{"formula": "a-Ga-Zn-O (cation ratio Ga:Zn = 5:1)", "case": "H atom (neighbours Ga at 1.71 Å (which has 4 O), Ga at 1.84 Å (3 O); nearest O at 2.47 and 2.60 Å) at an O vacancy holding one H (charge 0; as H on metal; the missing O was bonded to 3 Ga; nearest metals Ga at 1.7 Å, Ga at 1.9 Å, Ga at 2.1 Å, Ga at 3.4 Å and Ga at 3.5 Å)", "xc": "LAK on r2SCAN geometries", "remark": "a learned potential made the glass; it may ionize in a larger cell; this form is never the stable one in HSE06", "site-projected s spin magnetisation (PAW sphere) [electrons]": 0.036}
{"formula": "Mo(cyclo[CCHCHCHCHCH]) adsorbed on Si-terminated Mo3Si(110)", "xc": "r2SCAN+rVV10//rev-vdW-DF2", "remark": "the same calculation in rev-vdW-DF2 missed its lab check", "formation energy relative to Mo(s), CH4(g) and H2(g) [eV]": 6.66}
{"formula": "isolated Ru atom on substrate-free 1H-MoSe2 single layer with a through-thickness Se divacancy, one Se atom missing from each face at the same lateral site", "case": "where it lands, in a periodic sheet of 79 atoms", "xc": "HSE06+rVV10 on r2SCAN+rVV10 geometries", "ε_HOMO relative to E_vac on the atom's side [eV]": -5.40, "LUMO energy relative to the vacuum level on the atom's side [eV]": -4.05}
{"formula": "CH3C(O)CHC(CH2)O* → CH3C(O)CHCCH2* + O* on the Si-terminated NiSi2(111) surface", "xc": "harmonic transition-state theory on r2SCAN+rVV10//rev-vdW-DF2", "remark": "the same calculation in rev-vdW-DF2 missed its lab check on barriers; the surface itself rearranges", "log10 of the rate constant of the forward reaction in s⁻¹ at 200 °C": 5.1, "log10 of the rate constant of the forward reaction in s⁻¹ at 300 °C": 6.4, "log10 of the rate constant of the forward reaction in s⁻¹ at 400 °C": 7.3, "common logarithm of the rate constant of the back reaction in s⁻¹ per site, at 300 °C and unit coverages": 6.0}
{"formula": "CrB-type CaSi", "sg": "Cmcm", "xc": "RPBE", "remark": "not checked against measurements", "EPC constant λ": 0.263, "electron–phonon transport coupling parameter λtr for current along a": 0.299, "transport e-ph coupling strength in the b direction, λtr,b": 0.247, "transport electron-phonon coupling constant λtr along c": 0.270, "ωln (log-averaged phonon frequency) [meV]": 22.2}
{"formula": "rupture of the Hf–O linkage of HfF3–OSi(OH)3 (a molecular model of hafnium silicate) on reaction with HF in water", "case": "3 further explicit waters, etchant at 1 mol/L, an alternative to the lowest path found, a path on which the metal first binds the new group", "xc": "ωB97M-V/SMD//B3LYP-D4", "remark": "this method missed its lab check; the metal has fewer neighbors than in many solids, so may react far more easily than its film; the metal may hold too few waters; ωB97M-V's barriers on metals are below measured ones; forms with a further bridge, which can be much lower, were left out", "ΔG‡(25 °C, largest rise from reactants or any earlier minimum) [kJ mol⁻¹]": 50.2}
{"formula": "removal of one neutral hydrogen atom from a free, rearranged RuH2Cl⁺ ion to leave RuHCl⁺", "xc": "ωB97M-V//ωB97X-D3(BJ)", "remark": "not checked against measurements; a ground state's spin is unsure", "dissociation energy at 0 K [eV]": 2.80}
{"formula": "Si", "sg": "Fd-3m", "case": "Nb on Si's site at the Frank partial of vacancy type, Burgers vector 1/3⟨111⟩, line along ⟨110⟩, fault plane (111), core structure: 5/7 ring, with every atom fourfold, one defect per 15.4 Å of line", "xc": "HSE06 on r2SCAN geometries", "remark": "the same calculation in r2SCAN missed its lab check", "defect–dislocation binding energy at EF = EV + 0.17 eV, positive for attraction [eV]": 2.17, "defect–dislocation binding energy at EF = EV + 0.92 eV, positive for attraction [eV]": 2.03}
{"formula": "gas-phase ligand exchange MoHCp(CO)3 + AlH3 → MoH2(CO)3 + AlH2Cp", "xc": "ωB97X-D3(BJ)", "remark": "a species has a lower, rearranged form", "entropy of reaction at 298 K and 1 bar [J/(mol K)]": 50.8, "zero-point vibrational energy contribution to the heat of reaction [kJ mol⁻¹]": 0.9}
{"formula": "α-cristobalite SiO2(101) with 4.9 Si-H per nm²", "case": "reaction Si-H* + BuSH → Si-SBu* + H2 (BuSH = butanethiol), 1.63 nm² cell", "xc": "rev-vdW-DF2//r2SCAN+rVV10", "remark": "r2SCAN+rVV10 missed its lab check on barriers", "activation energy Ea referenced to the adsorbed state [eV]": 1.92, "apparent activation energy relative to the separated reactants [eV]": 1.54}
{"formula": "amorphous Ta2O5 surface bearing 4.7 OH groups per nm²", "case": "full inhibitor layer of bis(dimethylamino)dimethylsilane (bound by SiMe2(NMe2)2 + H* → SiC4H12N* + C2H7N), 1.27 nm² cell, 3.1 molecules per nm²", "xc": "rev-vdW-DF2//r2SCAN+rVV10", "remark": "r2SCAN+rVV10 missed its lab check on layers' densities and losses; one patch of a glass that a learned potential made; the slab has a lower form", "mean ΔEr per molecule [eV]": -1.13, "reaction energy of re-inserting the least stable molecule into the layer [eV]": -0.72}
{"formula": "gas-phase reaction Se(NEtMe)2 → SeH(NEtMe) + MeN=CHMe", "xc": "PBE0-D3(BJ)", "remark": "not checked against measurements", "ΔH_298K for the reaction [kJ mol⁻¹]": 40.8, "reaction entropy at 298 K and 1 bar [J/(mol K)]": 182}
{"formula": "β-Si3N4(0001) terminated with 6.0 NH2/nm² and 6.0 NH/nm²", "case": "etch step (*N)2(*NH)Si(NH2) + HCl(g) → (*N)(*NH)SiCl(NH2) + *NH (HCl breaking the Si-N back bond (to *N)), 1.50 nm² cell", "xc": "ωB97M-V//r2SCAN+rVV10", "remark": "not checked against measurements", "reaction energy from the separated reactants to the product [eV]": 0.57}
{"formula": "amorphous 3:1:1 indium-gallium-zinc oxide", "case": "O atom (bonded to 3 In and 1 Zn at 2.01 to 2.28 Å), defect-free, quenched sample 3", "xc": "r²SCAN", "remark": "such values missed their lab check; a learned potential made the glass", "¹⁷O quadrupolar coupling constant C_Q [MHz]": -2.99, "EFG tensor asymmetry": 0.73}
{"formula": "wurtzite AlN containing 16.7 at.% lanthanum relative to total cations", "case": "(0001) film at -2% biaxial strain, one quasi-random Al40La8N48 cell, uniform polarization reversal through the layered hexagonal structure", "xc": "r2SCAN+rVV10", "remark": "not checked against measurements", "ferroelectric switching barrier [meV per formula unit]": 481.3, "energy of the switched state referenced to the as-built state, dopants staying on the same sites [meV per formula unit]": 10.9, "½ΔP on switching, c-axis component [μC/cm2]": 131.3}
{"formula": "F-adsorbed TiN(100) (θ = 11.2 F/nm², initially adsorbate-free surface)", "case": "removal of one surface atom as TiF(g), 0.71 nm² cell", "xc": "RPBE//r2SCAN+rVV10", "remark": "not checked against measurements; an upper bound; the slab may be too thin", "E_removal (easiest site found, any ligands from the surface) [eV]": 6.26}